DFT results

Within PBE0-D3(BJ), the gas-phase reaction SnCl4(NCMe) → SnCl4 + MeCN (NCMe: acetonitrile) is found to have an initial-state Sn-N bond length for the ligand that is lost of 2.517 Å, a sum of Wiberg-Mayer bond orders to the leaving ligand of 0.21, a relaxed force constant of the breaking bond of 17 N/m, a q_Bader(LG), reactant (LG = leaving group) of 0.05 e and an unrelaxed electronic dissociation energy of 56 kJ/mol.
Within PBE0-D3(BJ), the gas-phase reaction Sn(NMe2)3(OiPr) → Sn(NMe2)2(OiPr) + NMe2 is found to have an initial-state Sn-N bond length for the ligand that is lost of 2.019 Å, a sum of Wiberg-Mayer bond orders to the leaving ligand of 0.77, a relaxed force constant of the breaking bond of 255 N/m, a q_Bader(LG), reactant (LG = leaving group) of -0.53 e and an unrelaxed electronic dissociation energy of 251 kJ/mol.
the gas-phase reaction Sn(NEtMe)2 → Sn(NEtMe) + NEtMe was studied in PBE0-D3(BJ), where its initial-state Sn-N bond length for the ligand that is lost equals 2.044 Å, its sum of Wiberg-Mayer bond orders to the leaving ligand equals 0.98, its relaxed force constant of the breaking bond equals 270 N/m, its q_Bader(LG), reactant (LG = leaving group) equals -0.54 e and its unrelaxed electronic dissociation energy equals 260 kJ/mol.
the gas-phase reaction SnF4(NH3) → SnF4 + NH3 was studied in PBE0-D3(BJ), where its initial-state Sn-N bond length for the ligand that is lost equals 2.257 Å, its sum of Wiberg-Mayer bond orders to the leaving ligand equals 0.40, its relaxed force constant of the breaking bond equals 110 N/m, its q_Bader(LG), reactant (LG = leaving group) equals 0.18 e and its unrelaxed electronic dissociation energy equals 164 kJ/mol.
the gas-phase reaction Sn(NiPr2)4 → Sn(NiPr2)3 + NiPr2 was studied in PBE0-D3(BJ), where its initial-state Sn-N bond length for the ligand that is lost equals 2.050 Å, its sum of Wiberg-Mayer bond orders to the leaving ligand equals 0.78, its relaxed force constant of the breaking bond equals 241 N/m, its q_Bader(LG), reactant (LG = leaving group) equals -0.55 e and its unrelaxed electronic dissociation energy equals 271 kJ/mol.
Within PBE0-D3(BJ), the gas-phase reaction SnH2(NHMe2) → SnH2 + HNMe2 is found to have an initial-state Sn-N bond length for the ligand that is lost of 2.358 Å, a sum of Wiberg-Mayer bond orders to the leaving ligand of 0.44, a relaxed force constant of the breaking bond of 87 N/m, a q_Bader(LG), reactant (LG = leaving group) of 0.11 e and an unrelaxed electronic dissociation energy of 119 kJ/mol.
Within PBE0-D3(BJ), the gas-phase reaction SnCl3(NMe2) → SnCl3 + NMe2 is found to have an initial-state Sn-N bond length for the ligand that is lost of 1.996 Å, a sum of Wiberg-Mayer bond orders to the leaving ligand of 0.83, a relaxed force constant of the breaking bond of 269 N/m, a q_Bader(LG), reactant (LG = leaving group) of -0.42 e and an unrelaxed electronic dissociation energy of 244 kJ/mol.
the gas-phase reaction SnH3(NMe2) → SnH3 + NMe2 was studied in PBE0-D3(BJ), where its initial-state Sn-N bond length for the ligand that is lost equals 2.032 Å, its sum of Wiberg-Mayer bond orders to the leaving ligand equals 0.82, its relaxed force constant of the breaking bond equals 263 N/m, its q_Bader(LG), reactant (LG = leaving group) equals -0.54 e and its unrelaxed electronic dissociation energy equals 252 kJ/mol.
the gas-phase reaction SnCl4(NHMe2) → SnCl4 + HNMe2 was studied in PBE0-D3(BJ), where its initial-state Sn-N bond length for the ligand that is lost equals 2.351 Å, its sum of Wiberg-Mayer bond orders to the leaving ligand equals 0.36, its relaxed force constant of the breaking bond equals 73 N/m, its q_Bader(LG), reactant (LG = leaving group) equals 0.16 e and its unrelaxed electronic dissociation energy equals 150 kJ/mol.
Within PBE0-D3(BJ), the gas-phase reaction SnH3(NCO) → SnH3 + NCO is found to have an initial-state Sn-N bond length for the ligand that is lost of 2.025 Å, a sum of Wiberg-Mayer bond orders to the leaving ligand of 0.72, a relaxed force constant of the breaking bond of 255 N/m, a q_Bader(LG), reactant (LG = leaving group) of -0.68 e and an unrelaxed electronic dissociation energy of 390 kJ/mol.
the gas-phase reaction SnF4(py) → SnF4 + pyridine (py: pyridine) was studied in PBE0-D3(BJ), where its initial-state Sn-N bond length for the ligand that is lost equals 2.247 Å, its sum of Wiberg-Mayer bond orders to the leaving ligand equals 0.41, its relaxed force constant of the breaking bond equals 116 N/m, its q_Bader(LG), reactant (LG = leaving group) equals 0.19 e and its unrelaxed electronic dissociation energy equals 184 kJ/mol.
Within PBE0-D3(BJ), the gas-phase reaction SnH3(NEt2) → SnH3 + NEt2 is found to have an initial-state Sn-N bond length for the ligand that is lost of 2.038 Å, a sum of Wiberg-Mayer bond orders to the leaving ligand of 0.82, a relaxed force constant of the breaking bond of 257 N/m, a q_Bader(LG), reactant (LG = leaving group) of -0.53 e and an unrelaxed electronic dissociation energy of 258 kJ/mol.
the gas-phase reaction Sn(NH2)4 → Sn(NH2)3 + NH2 was studied in PBE0-D3(BJ), where its initial-state Sn-N bond length for the ligand that is lost equals 2.022 Å, its sum of Wiberg-Mayer bond orders to the leaving ligand equals 0.82, its relaxed force constant of the breaking bond equals 267 N/m, its q_Bader(LG), reactant (LG = leaving group) equals -0.54 e and its unrelaxed electronic dissociation energy equals 330 kJ/mol.
the gas-phase reaction SnCl2(NH2)2 → SnCl2(NH2) + NH2 was studied in PBE0-D3(BJ), where its initial-state Sn-N bond length for the ligand that is lost equals 1.999 Å, its sum of Wiberg-Mayer bond orders to the leaving ligand equals 0.87, its relaxed force constant of the breaking bond equals 286 N/m, its q_Bader(LG), reactant (LG = leaving group) equals -0.47 e and its unrelaxed electronic dissociation energy equals 319 kJ/mol.